Computed values

1. amorphous AlZrLaOxNy (Al:Zr:La = 48:35:17, O:N = 61:39): r²SCAN+rVV10 (remark: a learned potential made the glass) ρ 4.708 g/cm^3, Young's modulus E 136 GPa, mean cation coordination number 5.22, average nearest-neighbor bond length 2.119 Å, formation energy -2.65 eV/atom
2. amorphous In85W15 oxide: r²SCAN+rVV10 (remark: a learned potential made the glass) ρ 7.008 g/cm^3, Young's modulus E 101 GPa, mean cation coordination number 5.67, average nearest-neighbor bond length 2.122 Å, formation energy -1.89 eV/atom